BEEF-vdW predicts that a (0 1 0)-oriented Al₅P₂As₂Sb surface in Cm, No. 8 (film thickness 8.0 Å) has an electron affinity of 4.4 eV. r2SCAN+SOC gives the (010) surface of HgZn2O3 in Fdd2 (10.2 Å film) an electron affinity of 5.0 eV. hybrid DFT (HSE06) predicts that the (11-20) surface of KScS2 in R-3m (3.8 Å film) has an electron affinity of 2.1 eV. hybrid DFT (HSE06) predicts that a (1 0 0)-oriented ordered Cd₀.₅Zn₀.₅Se surface in Pmn2₁, No. 31 (film thickness 6.2 Å) has an electron affinity of 3.6 eV. DFT (PBEsol) gives the (11-20) surface of Al2BP2As in P3m1 (7.4 Å film) an electron affinity of 4.5 eV. HSE03 predicts that a (110) surface slab of cadmium monoxide (CdO) (thickness ~11 Å, Mg replacing the outermost Cd atoms) has an electron affinity of 3.9 eV. hybrid DFT (HSE06) gives a (11-20)-oriented TlCdCrCl₆ surface in P312, No. 149 (film thickness 6.5 Å) an electron affinity of 5.0 eV. HISS predicts that a two-dimensional (2D) nanosheet of BiTe₂ in C2/m, No. 12 (number of layers: 1) has an electron affinity of 4.1 eV. HSE06+D3 gives a sheet of CaBi2S4 in R-3m (1 layer) an electron affinity of 4.7 eV. DFT (LDA) predicts that a two-dimensional (2D) nanosheet of silicon monophosphide (SiP) in R-3m, No. 166 (number of layers: 1) has an electron affinity of 4.4 eV. r2SCAN+D3(BJ) gives a (0 1 0)-oriented ordered GaP₀.₆Sb₀.₄ surface in Imm2, No. 44 (film thickness 10.1 Å) an electron affinity of 4.1 eV. HISS predicts that a (1 0 0)-oriented ordered In₀.₄Al₀.₆N surface in C2, No. 5 (film thickness 7.3 Å) has an electron affinity of 2.8 eV. HSE03 gives a sheet of Sr2SeBr2 (remark: doubtful: the step to a band edge, which was taken from another method's bands, may not hold here) an electron affinity of 3.2 eV. r2SCAN+rVV10 gives a sheet of Sn4Ge4Se5Te3 in Pm (1 layer) (remark: doubtful) an electron affinity of 3.6 eV. hybrid DFT (HSE06) gives a (1 0 0)-oriented In₂AlPSb₂ surface in I-4m2, No. 119 (film thickness 8.8 Å) an electron affinity of 3.7 eV. DFT (LDA) predicts that a neutral selenium vacancy (site 1 of 5) in a sheet of InGa₅TeSe₅ (supercell of 36 atoms) has an electron affinity of 4.8 eV. r2SCAN+rVV10 gives a two-dimensional (2D) nanosheet of magnesium metagermanate (MgGeO₃) in P2₁/m, No. 11 (number of layers: 1) an electron affinity of 3.8 eV. DFT (PBEsol) gives the (11-20) surface of ScCuSe2 in P3m1 (11.7 Å film) an electron affinity of 3.9 eV. HISS predicts that the (001) surface of Sr2CrN3 in P-1 (18.1 Å film) has an electron affinity of 1.7 eV. rMS-RPBEl predicts that the (100) surface of LiMgBN2 in I-4m2 (7.6 Å film) has an electron affinity of 1.7 eV. r2SCAN+rVV10 predicts that a (11-20)-oriented Ba₂CdZnO₂S₂ surface in P3m1, No. 156 (film thickness 10.2 Å) has an electron affinity of 2.0 eV. DFT (PBEsol) predicts that the (010) surface of Mg2HgS3 in Fdd2 (6.1 Å film) has an electron affinity of 3.8 eV. vdW-DF2 predicts that a (11-20)-oriented Sc₂SiSe surface in R-3m, No. 166 (film thickness 3.8 Å) has an electron affinity of 3.9 eV. HISS+SOC predicts that a (11-20)-oriented surface of barium hexafluoronickelate(IV) (BaNiF₆) in R-3m, No. 166 (film thickness 3.7 Å) has an electron affinity of 6.1 eV. DFT (LDA) predicts that a (1 0 0)-oriented TaIrO₄ surface in C2/m, No. 12 (film thickness 17.8 Å) has an electron affinity of 5.9 eV. TM predicts that a two-dimensional (2D) nanosheet of InAlS₃ in Cmc2₁, No. 36 (3L) has an electron affinity of 4.4 eV. DFT (r2SCAN) predicts that a (0 1 0)-oriented RbSr₂TaO₅ surface in Immm, No. 71 (film thickness 12.5 Å) has an electron affinity of 2.6 eV. HISS gives a two-dimensional (2D) nanosheet of PtS₂Cl₂ in C2/m, No. 12 (4L) an electron affinity of 6.1 eV. optB88-vdW predicts that oxygen-site sulfur in a sheet of nickel(IV) oxide (NiO₂) (1/24 substitution) (remark: doubtful) has an electron affinity of 6.8 eV. HISS predicts that the (11-20) surface of KIrF6 in R-3m (7.6 Å film) has an electron affinity of 6.6 eV. HSEsol gives a (11-20)-oriented MgSc₂MnO₆ surface in R-3, No. 148 (film thickness 10.5 Å) an electron affinity of 4.0 eV. mTASK gives the (0001) surface of trigonal Na3InCl6 in P-31c (12.4 Å film) an electron affinity of 3.2 eV.